Simulation summary

Compound, Symmetry, Functional, Remark, Highest zone-center phonon frequency [cm-1]
HfZrN2, I41/amd, PET-OMAD-S (machine-learned potential), without LO-TO splitting, 530
HfSnS2Se2, Pm, rev-vdW-DF2, without LO-TO splitting, 302
HgZn5Te6, Cm, DFT-PBEsol, without LO-TO splitting, 190
Pd2LiBi, P4/mmm, PET-OMat-S (machine-learned potential), without LO-TO splitting, 364
Hf3CN2, P-3m1, DFT-PBE, without LO-TO splitting, 598
Cu4OSe, P-43m, MACE-MPA-0 (machine-learned potential), without LO-TO splitting, 508
In2SeS, P-3m1, PBE+D3(BJ), without LO-TO splitting, 273
OsPtO4, Cmmm, DFT-PBE, without LO-TO splitting, 710
CoPtCu, P3m1, SevenNet-l3i5 (machine-learned potential), without LO-TO splitting, 299
K4IrO4, I4/m, MACE-MPA-0+D3(BJ) (machine-learned potential), without LO-TO splitting, 645
PtBi2, I4/mmm, DFT-PBE, without LO-TO splitting, 93
Hf2CoCuGe2, R3m, PET-OMat-S (machine-learned potential), without LO-TO splitting, 246